First-principles data

At the HISS level, Ti2WRuN4 in P-6m2 shows a calculated E_gap of 0.0 eV.
According to WC, Ti3NbC2N2 in R-3m (at 9 GPa) has a D(E) averaged from about 0.2 eV below to about 0.2 eV above EF of 0.361 states/eV per atom.
According to r²SCAN+D3(BJ), C32H26P2O4 in P-1 has a Hill shear modulus of 5.74 GPa, a Hill Young's modulus EH of 15.00 GPa and a Poisson's ratio (Hill) of 0.307.
According to HSE12s, WMoNi2 in P4/mmm (on the lattice of WMoRu2) has a calculated E_gap of 0.0 eV.